Computed values

C4H5N3Se (space group P-1), under 4.5 GPa pressure / r2SCAN+D3(BJ) / volume 8.9 Å³/atom
BaBiSbB2O7 (space group R3) / r2SCAN meta-GGA / volume 14.2 Å³/atom